VTiSn₂C₄ (space group P3m1, No. 156), in the HfTiSn₂C₄ lattice | r²SCAN | average nearest-neighbour interatomic distance: 2.082 Å | mean bond length between the V site and its 4 nearest neighbours: 2.063 Å
LuAs₂P (space group Pm, No. 6), in the LaAs₂P lattice | r²SCAN | average nearest-neighbour interatomic distance: 2.542 Å | mean bond length between the Lu site and its 9 nearest neighbours: 3.152 Å
SrPd₂As₂ (space group I4/mmm, No. 139), in the SrCo₂As₂ lattice | r²SCAN | average nearest-neighbour interatomic distance: 2.634 Å | mean bond length between the Pd site and its 4 nearest neighbours: 2.515 Å
Fr₂SnCl₄ (space group I4/mmm, No. 139), in the Fr₂GeCl₄ lattice | r²SCAN | average nearest-neighbour interatomic distance: 2.922 Å | mean bond length between the Sn site and its 6 nearest neighbours: 2.711 Å